Calculated properties

derived from r2SCAN and from Eliashberg theory (on PBEsol's linear response) predicts that BaPtAs in P-6m2 has a μ₀H_c(0 K) of 57 mT.